DFT results

Q: What does HSE06 + transition-state theory with a kT/h prefactor give for a regular Si-N bond near the interface of nitrided SiO2 on Si(001) (1.5 Å into the amorphous SiO2 from interface 1, total charge 0, reaction: Si-N + NH3 → Si-NH2 + H-N) (remark: one path at one site in one model; not checked against measurements)?
A: The log10 k<sub>f</sub> (k<sub>f</sub> in s⁻¹, ZPE-corrected) at 125 °C is 3.1, the log10 k<sub>f</sub> (k<sub>f</sub> in s⁻¹, ZPE-corrected) at 400 °C is 7.4, the common logarithm of the zero-point-corrected back-reaction rate in s⁻¹ at 125 °C is 8.0 and the common logarithm of the zero-point-corrected back-reaction rate in s⁻¹ at 400 °C is 10.2.

Task: estimate the HISS + transition-state theory with a kT/h prefactor result for a regular O atom near the interface of GeO2 on Ge(001) (0.8 Å into the Ge from interface 2, total charge +1, reaction: H in a bond of the channel → H on the interface's O) (remark: one path at one site in one model; the bonds that change differ from those named; not checked against measurements).
Answer: log10 k<sub>f</sub> (k<sub>f</sub> in s⁻¹, ZPE-corrected) at 125 °C -3.2, log10 k<sub>f</sub> (k<sub>f</sub> in s⁻¹, ZPE-corrected) at 400 °C 3.6, common logarithm of the zero-point-corrected back-reaction rate in s⁻¹ at 125 °C -15.4 and common logarithm of the zero-point-corrected back-reaction rate in s⁻¹ at 400 °C -3.6